Calculated properties

hybrid DFT (HSE06) gives K2Ge2Br4ICl (Pm) a theoretical smallest valence-to-conduction band gap at the same k-point of 3.243 eV.

SevenNet-l3i5 (machine-learned potential) gives Ti3Cr2 (I4/mmm) a volume of 14.5 Å3/atom.

hybrid DFT (HSE06) predicts that NaLiMoO4 (I-4) (remark: doubtful) has a hole effective mass (harmonic mean over directions) of 7.073 m0.

MACE-MPA-0 (machine-learned potential) predicts that Ca3Al3Sn2NbO14 (P321) has a volume of 13.3 Å3/atom.

hybrid DFT (HSE06) predicts that Hf2OsAl3 (P6_3/mmc) has a C33 of 324.9 GPa, a C44 of 126.3 GPa, a Voigt-Reuss-Hill Poisson ratio ν_VRH of 0.240, a polycrystalline longitudinal sound velocity of 5.412 km/s, a S-wave velocity of the polycrystalline material of 3.165 km/s and a θD from elastic constants of 408.9 K.

DFT-PBEsol gives MoAg (Pmma) an electronic density of states near the Fermi level (within about 0.2 eV) of 0.817 states/eV per atom and a Fermi velocity averaged over the Fermi surface of 3.873 10⁵ m/s.

DFT (r2SCAN) gives In5GaAs2Sb4 (Cm) a unit-cell parameter a of 19.46 angstrom, a b-axis length of 4.491 angstrom, a unit-cell edge length c of 8.985 angstrom, a D_calc of 5.566 g/cm^3, an average distance from each atom to its closest neighbor of 2.675 angstrom and a β (conventional cell) of 103.3 °.

DFT (r2SCAN) gives Hf2TiVO8 (Pmm2) (uniaxial strain ∥ [010]: -0.8%) a magnetic moment per atom of 0.08 Bohr magnetons per atom.

DFT (r2SCAN) gives La5Y3Sb8 (R-3m) (biaxially strained by +0.75% in the (0001) plane) a volume of 33.5 Å3/atom.

MACE-MPA-0 (machine-learned potential) gives Ta2Ni12Si7 (P-3) an E_f of -0.53 eV atom⁻¹.

RS-DDH gives C13H12N2O2 (P-1) (+1.6% biaxial strain in the (001) plane) a theoretical smallest valence-to-conduction band gap at the same k-point of 5.487 eV.

PET-OMat-S (machine-learned potential) gives YAl6BN8 (P3m1) a lowest zone-center optical phonon frequency (negative if imaginary) of 22.52 cm^-1.

DFT (r2SCAN) predicts that CdZrO3 (Pnma) (remark: doubtful) has a hole effective mass (harmonic mean over directions) of 4.571 m0.

r2SCAN+D3(BJ) gives SbF5 (I4/m) a volume of 13.2 Å3/atom.

hybrid DFT (HSE06) predicts that CsTaF6 (R-3) has a theoretical Eg of 8.11 eV.

DFT-PBEsol gives HfTiTl4Al6 (Pmm2) a volume of 20.2 Å3/atom.

TASK gives W6Os7 (R-3m) an electronic density of states near the Fermi level (within about 0.4 eV) of 0.756 states/eV per atom.

MACE-MPA-0 (machine-learned potential) gives antiperovskite La3InO (Pm-3m) a modulus of rigidity (Hill average) of 37.20 GPa, an E_Hill of 94.51 GPa, a C11 of 120.5 GPa, a C12 of 42.64 GPa, a C44 of 36.08 GPa and a Voigt-Reuss-Hill Poisson ratio ν_VRH of 0.270.

DFT-PBEsol predicts that Sc5SnSe4 (I4/m) has an E_f of -1.46 eV atom⁻¹.

DFT-PBEsol predicts that TiPtO4 (P-421m) has a relative energy vs. P2/m ordering of 4.537 meV per atom.

rev-vdW-DF2 gives NdS3 (Cmcm) (2 GPa) a largest Nd–ligand distance in the first coordination shell of 2.931 angstrom and a ΔV/V0 of -3.341 %.

vdW-DF-cx gives Ca8Pd (Fm-3m) (remark: doubtful) an electronic density of states near the Fermi level (within about 0.2 eV) of 0.960 states/eV per atom.

hybrid DFT (HSE06) predicts that BeCdSnO4 (P-42c) has an E_f of -1.72 eV atom⁻¹.

DFT (r2SCAN) predicts that Sc2IrZn (Fm-3m) (remark: without LO-TO splitting) has a maximum zone-center phonon frequency (no LO-TO splitting) of 260 cm^-1.